DFT results

* BaSrAu<sub>2</sub>P<sub>2</sub> (P-3m1, No. 164): vdW-DF2 bulk modulus 50 GPa
* V<sub>2</sub>MoCo<sub>9</sub> (P-3m1, No. 164): r²SCAN density of states within about 0.4 eV of the Fermi level 0.811 states/eV per atom, highest zone-centre vibration of the computed cell 317.6 cm⁻¹, energy of mixing from VCo3 and MoCo3 in the Pm-3m structure 7.778 meV/atom
* BaLiP (P63/mmc): HSE06 volume 25.4 Å³ per atom
* GaAl<sub>2</sub>P<sub>2</sub>Sb (Imm2, No. 44): PBEsol volume 22.9 Å³ per atom
* gamma-MoC (P-6m2), +2% biaxial strain in the (10-10) plane: HSE06 volume 10.4 Å³ per atom
* Cr<sub>3</sub>ReFe<sub>2</sub>Al<sub>2</sub> (Fmmm, No. 69): AM05 density of states within about 0.4 eV of the Fermi level 0.993 states/eV per atom
* Mo<sub>2</sub>SSe<sub>2</sub>Te (Pm, No. 6), +2% biaxial strain in the (001) plane: r2SCAN+D3(BJ) energy relative to the unstrained cell 10.80 meV/atom, mean in-plane stress, positive in tension 3.988 GPa
* hexagonal Ag1 N2 Si1 Ti4 (P-6m2): PET-OMat-S (machine-learned potential) volume 13.1 Å³ per atom
* PbSbO2F (P21/m): rVV10 shear modulus (Hill average) 17.10 GPa, Young's modulus (Hill average) 42.67 GPa, Poisson's ratio (Hill average) 0.247
* CsBaBr<sub>3</sub> (Pnma, No. 62): r²SCAN formation energy -2.45 eV per atom
* Al<sub>2</sub>CO (R-3m, No. 166), +1% biaxial strain in the (11-20) plane: HSE06 lattice constant c 29.51 Å, density 3.401 g/cm³, mean distance to the nearest neighbour 1.958 Å, shortest distance from C to its first shell of neighbours 1.934 Å, longest distance from C to its first shell of neighbours 2.224 Å, strain normal to the (11-20) plane -0.511 %; vs measured: unstrained Al2CO (wurtzite type, P63mc): density = 3.09 g/cm³ (X-ray density, x-ray diffraction)
* Y<sub>2</sub>CuZnP<sub>2</sub>O<sub>2</sub> (P-4m2, No. 115), on the lattice of Y2CuZnAs2O2: HSE06 density of states within about 0.2 eV of the Fermi level 0.153 states/eV per atom
* Ga<sub>4</sub>NPAs<sub>2</sub> (P-4m2, No. 115): GFN1-xTB (tight binding) volume 20.4 Å³ per atom
* BeCu<sub>2</sub>SnTe<sub>4</sub> (I-4, No. 82), -0.8% uniaxial strain along [100]: r²SCAN volume 27.0 Å³ per atom
* Hf<sub>2</sub>WNi (P4/mmm, No. 123), on the lattice of Ti2WNi: r²SCAN lowest optical phonon at the zone centre (negative if imaginary) 107.1 cm⁻¹
* ZnSnF<sub>6</sub> (R-3, No. 148), -3% biaxial strain in the (0001) plane: PET-OMat-S (machine-learned potential) energy relative to the unstrained cell 2.235 meV/atom, mean in-plane stress, positive in tension -0.859 GPa